Simulation summary

## OH-covered bixbyite-type Y$_2$O$_3$(111) with 3.1 nm⁻² bridge-bonded OH, after one-for-one Cl-for-OH exchange of 2.1 OH nm⁻², removal of one surface atom as YCl3(g), 1.94 nm² cell
rev-vdW-DF2//r2SCAN+rVV10 results
remark: not checked against measurements; an upper bound
removal energy at the easiest site found, with any ligands taken from the surface: 11.20 eV

## initially bare wurtzite ZnO(10-10), after adsorbing 4.5 H per nm², removal of one surface atom as H2O(g), 1.34 nm² cell
HSE06//r2SCAN+rVV10 results
remark: not checked against measurements; an upper bound
removal energy at the easiest site found, with any ligands taken from the surface: 1.36 eV

## Si$_{0.5}$Ge$_{0.5}$(100)-2×1 with one H per dimer atom, post-replacement of 4.9 H/nm² with I, removal of one surface atom as SiI(g), 1.23 nm² cell
rev-vdW-DF2//r2SCAN+rVV10 results
remark: not checked against measurements; an upper bound; one random arrangement of the alloy
removal energy at the easiest site found, with any ligands taken from the surface: 4.77 eV

## uncovered Cu(100) surface, removal of one surface atom as Cu(g), 1.01 nm² cell
rev-vdW-DF2//r2SCAN+rVV10 results
remark: not checked against measurements; an upper bound
removal energy at the easiest site found, with any ligands taken from the surface: 4.13 eV

## Si(100)-(2×1), with one H on each dimer atom, after replacing 1.7 H per nm² by Cl, removal of one surface atom as SiCl(g), 1.18 nm² cell
RPBE//r2SCAN+rVV10 results
remark: not checked against measurements; an upper bound
removal energy at the easiest site found, with any ligands taken from the surface: 5.24 eV

## hydroxyl-terminated monoclinic HfO$_2$(001) with 7.6 bridging OH/nm², loaded with 1.9 HF/nm², removal of one surface atom as H2O(g), 1.05 nm² cell
HSE06//r2SCAN+rVV10 results
remark: not checked against measurements; an upper bound
removal energy at the easiest site found, with any ligands taken from the surface: 1.10 eV

## initially clean InP(110) after adsorption of 12.2 F atoms per nm², removal of one surface atom as PF3(g), 1.47 nm² cell
RPBE//r2SCAN+rVV10 results
remark: not checked against measurements; a rebuilt layer, which a real surface needn't reach; an upper bound
removal energy at the easiest site found, with any ligands taken from the surface: 0.11 eV

## Al(100) slab, initially bare, with Cl surface coverage of 3.1 atoms per square nanometre, removal of one surface atom as AlCl3(g), 1.27 nm² cell
rev-vdW-DF2//r2SCAN+rVV10 results
remark: not checked against measurements; a rebuilt layer, which a real surface needn't reach; an upper bound
removal energy at the easiest site found, with any ligands taken from the surface: 1.55 eV

## F/O/Ru(0001) coadsorption system (4.0 F/nm² added to 1/4 ML of hcp-site O in a 2×2 pattern), removal of one surface atom as RuO2F2(g), 1.01 nm² cell
RPBE//r2SCAN+rVV10 results
remark: not checked against measurements; an upper bound
removal energy at the easiest site found, with any ligands taken from the surface: 6.01 eV

## initially bare Rh(100), after adsorbing 27.9 O per nm², removal of one surface atom as RhO2(g), 1.15 nm² cell
rev-vdW-DF2//r2SCAN+rVV10 results
remark: not checked against measurements; a rebuilt layer, which a real surface needn't reach; an upper bound
removal energy at the easiest site found, with any ligands taken from the surface: 5.98 eV

## AlN(10-10), with one OH on each top Al and one H on each top N, after adsorbing 8.6 HF per nm², removal of one surface atom as NH3(g), 0.93 nm² cell
r2SCAN+rVV10 results
remark: not checked against measurements; a rebuilt layer, which a real surface needn't reach; an upper bound; the starting surface has a lower form
removal energy at the easiest site found, with any ligands taken from the surface: 0.49 eV

## OH-terminated a-InGaZnO$_4$ with 5.2 HF/nm² adsorbed (rearranged structure), removal of one surface atom as InF3(g), 1.16 nm² cell
HSE06//r2SCAN+rVV10 results
remark: not checked against measurements; a rebuilt layer, which a real surface needn't reach; an upper bound; one patch of a glass that a learned potential made
removal energy at the easiest site found, with any ligands taken from the surface: 3.75 eV

## initially clean Ge(100)-p(2×2) with buckled dimers after adsorption of 1.6 Br atoms per nm², removal of one surface atom as GeBr(g), 1.28 nm² cell
rev-vdW-DF2//r2SCAN+rVV10 results
remark: not checked against measurements; an upper bound
removal energy at the easiest site found, with any ligands taken from the surface: 3.75 eV

## initially bare RuAl(110), after adsorbing 8.0 O per nm², removal of one surface atom as RuO4(g), 1.00 nm² cell
RPBE//r2SCAN+rVV10 results
remark: not checked against measurements; a rebuilt layer, which a real surface needn't reach; an upper bound; r2SCAN+rVV10's magnetism here may be an artefact
removal energy at the easiest site found, with any ligands taken from the surface: 11.51 eV

## initially clean TiN(100) after adsorption of 1.4 O atoms per nm², removal of one surface atom as TiO(g), 0.71 nm² cell
rev-vdW-DF2//r2SCAN+rVV10 results
remark: not checked against measurements; a rebuilt layer, which a real surface needn't reach; an upper bound
removal energy at the easiest site found, with any ligands taken from the surface: 7.20 eV

## Pt(111) slab, initially bare, with I surface coverage of 5.0 atoms per square nanometre, removal of one surface atom as Pt(g), 0.80 nm² cell
rev-vdW-DF2//r2SCAN+rVV10 results
remark: not checked against measurements; an upper bound
removal energy at the easiest site found, with any ligands taken from the surface: 6.32 eV

## reorganized amorphous Al$_2$O$_3$ surface with F after removal of 2.7 O/nm² and addition of 2 F in place of each, removal of one surface atom as AlF3(g), 1.11 nm² cell
HSE06//r2SCAN+rVV10 results
remark: not checked against measurements; an upper bound; one patch of a glass that a learned potential made
removal energy at the easiest site found, with any ligands taken from the surface: 2.29 eV